ωB97M-V//r²SCAN+rVV10 gives the reaction Ge-H* + SiH3Cl → Ge-Cl* + SiH4 on H-terminated Ge(100)-(2×1), one H per surface dimer atom (A = 1.28 nm² per cell) (remark: r2SCAN+rVV10 missed its lab check on barriers; a lower path may exist) an ETS − EIS, with the adsorbed state as initial state (IS) of 1.70 eV and an ETS relative to the separated reactants of 1.35 eV. r²SCAN ΔSCF gives an O atom (of a hydroxyl; neighbours In at 2.13 Å (which has 6 O), In at 2.18 Å (6 O), In at 2.51 Å (5 O); H at 1.004 Å; 1.0 Å from the defect) at interstitial H (charge -1; as a hydroxyl; nearest metals In at 2.8 Å, In at 2.8 Å, In at 2.9 Å, In at 3.0 Å and In at 3.1 Å) in amorphous InGaZnO_x (In/Ga/Zn molar ratio 2/1/1) (remark: a learned potential made the glass; it may ionize in a larger cell; metals trap two of the electrons, and in HSE06 such forms are almost never as stable as charge +1; includes a lasting rearrangement of the glass; without the cell's charged background, about 0.2 eV higher per unit of positive charge) an O 1s chemical shift in binding energy, referenced to the average of all O sites in the defect-free film of 0.75 eV. r²SCAN predicts that a vacancy of Sn in rutile SnO2 [P42/mnm] (in its lowest form at each charge) (remark: the same atoms are lower as another defect; a doubtful state; the spin is unsure; not checked against measurements) has a minimum principal component of the elastic dipole tensor for q = 0 (positive = expansive) of -5.3 eV, an intermediate eigenvalue of the elastic dipole tensor in charge state 0 (positive for lattice expansion) of 4.6 eV and a maximum eigenvalue of the elastic dipole tensor Pij for q = 0 (positive = expansive) of 18.7 eV. r²SCAN-D4//ωB97X-D3(BJ) predicts that dissociative electron attachment to gas-phase CHClBrI yielding Br⁻ and CHClI (remark: not checked against measurements) has a thermodynamic threshold energy at 0 K of -0.98 eV. rev-vdW-DF2 predicts that substrate-free 1L 2H-WS2 with one Cr adatom (remark: such values missed their lab check) has a (+/0) charge transition level above the VBM of 1.04 eV, a (+/0) charge transition level below the CBM of 0.82 eV and an ε(+1/0) vs. vacuum of -4.89 eV. harmonic transition-state theory on RPBE//rev-vdW-DF2 predicts that the reaction HCOOH* + F* → HCOO* + HF* on Mo(110) precovered with 7.1 F per nm² (in-plane cell area 1.12 nm²) (remark: the layer rearranges into a higher form than its reference, and a lower one may exist; an adsorbed state may be short-lived) has a log10 kb (s⁻¹ per site, unit coverages) at 300 °C of 11.2. r²SCAN+rVV10 predicts that the reaction Al-O + CH3OH → Al-OCH3 + H-O of one molecule with one Al-O bond in a-Al2O3 (breaking one 2.08 Å bond, chosen for its low saddle-point energy, between an attacked Al with 5 O ligands and a leaving O linking 3 Al at 88° and 125° to the bond) (remark: barely checked against measurements; a learned potential made the glass; other bonds change too; probably about 0.2 eV too low, to judge by coupled cluster on molecules; the search is unsure in glasses with a metal; next to no barrier is left with zero-point energy; the attacked bond doesn't fully break; a higher saddle may lie on the way) has an activation energy relative to the molecule's lowest-energy state next to the bond of 0.05 eV. r²SCAN+rVV10 gives the reaction H* + H* → H2(g) (recombinative desorption) at the two atoms of one dimer (Ge-H and Si-H) on otherwise unpassivated Ge(001)-(2×1) (A = 2.56 nm² per surface cell) (remark: this method missed its lab check on barriers; a higher saddle may lie on the way; other bonds change too; the surface rearranged as it relaxed) an activation energy barrier (Ea) of 2.01 eV and a reverse activation energy from the adsorbed products of 0.49 eV. ωB97M-V//r²SCAN+rVV10 gives WCl5 adsorbed on hydroxylated monoclinic HfO2(-111), with 2.3 terminal OH and 2.3 bridging OH per nm² (coverage 0.76 per nm², intact) (remark: not checked against measurements; at best metastable, as a reacted form is lower in r2SCAN+rVV10; a bond of the surface opens) an adsorbate binding energy Eb (more negative = stronger binding) of -3.40 eV. r²SCAN gives the sessile Lomer edge dislocation in zinc sulfide (ZnS) [No. 216] (b = 1/2⟨110⟩, ξ ∥ ⟨110⟩, (001) glide plane, most favourable core geometry identified, periodic array of dipoles with cores spaced 19 Å) (remark: not checked against measurements; the crystal between the cell's cores is strongly sheared) a most acute bond angle at the zinc core of 82 degrees, a maximum bond angle at the Zn core of 140 degrees, a minimum relative change in atomic Voronoi volume at the Zn core, relative to bulk of -7.8 % and an upper limit of the per-atom Voronoi volume change with respect to the perfect crystal, Zn core of 22.2 %. RPBE gives interstitial O at the coincidence interface of C54 TiSi2(001) with bcc Ta(110) (interface of 6:15 surface cells with one solute atom in each 1.18 nm², lattices rotated 10.7° relative to each other, Ta strain components 1.6% and 0.2%, shortest cell edge a and longest c) (remark: the same calculation in r2SCAN missed its lab check; an idealized interface, with no sites tried inside the Ta; the conductor would break within itself first) a Rice-Wang ΔW_sep per solute, solute retained on the cleaved Ta surface (< 0 embrittling) of -1.64 eV. rev-vdW-DF2 predicts that a bilayer of GaSe-type Ga2SSe (Se-Ga-Ga-S from the bottom) on H-MoTe2 in AbA BccB stacking (sites lettered from the bottom, anions in capitals, strained to a common lattice) (remark: not checked against measurements) has an energy of the valence band top measured from the vacuum level above of -5.447 eV and a conduction-band minimum (CBM) measured from the upper-surface vacuum level of -4.470 eV. r²SCAN-D4//ωB97X-D3(BJ) gives the reactant complex of the gas-phase ligand exchange Ir(acac)(CO)2 + AlH3 → IrH(CO)2 + AlH2(acac) (singlet; acac: acetylacetonate) (remark: not checked against measurements) a ΔH_298 with respect to the isolated reactants of -68.8 kJ mol⁻¹. r²SCAN+rVV10 gives In on Sn's site in free-standing monolayer SnS (puckered) a preferred charge state when the Fermi level lies at the middle of the band gap of -1 e. LAK on r²SCAN geometries gives a Zn atom (bonded to 4 O; 2.58 Å from the defect) at interstitial H (charge -1; as a hydroxyl; nearest metals Ga at 2.5 Å, Zn at 2.6 Å, Zn at 2.7 Å, In at 2.7 Å and Zn at 2.8 Å) in amorphous InGaZnO4 generated with a cooling rate of 270 K/ps (remark: such values missed their lab check; a learned potential made the glass; it may ionize in a larger cell; metals trap two of the electrons, and in HSE06 such forms are almost never as stable as charge +1; includes a lasting rearrangement of the glass) a zinc-67 quadrupolar coupling C_Q of -22.7 MHz. r²SCAN-D4//ωB97X-D3(BJ) predicts that the gas-phase silylation RhCl(PF3)2 + SiH4 → Rh(SiH3)(PF3)2 + HCl (remark: not checked against measurements) has a H(products) − H(reactants) at 298 K of 47.7 kJ mol⁻¹.